- (101) face of alpha-cristobalite (SiO2) bearing 4.9 NH2 groups per square nanometer, C atom (in C9H24HfN3; bonded to 3 H and C; one of 3 alike) of the adsorbed product of the step N-H* + Hf(NEtMe)4 → N-Hf(NEtMe)3* + HNEtMe, coverage 0.61 per nm²: HSE06 ΔSCF on r²SCAN+rVV10 geometries (remark: its lab check passed, but had no case like this; one of several forms of this termination; the surface is metastable, as it has a lower form; the product may have lower forms) C 1s binding energy (referenced to the vacuum level of the adsorbate-free surface, calibrated to one measured line) 289.00 eV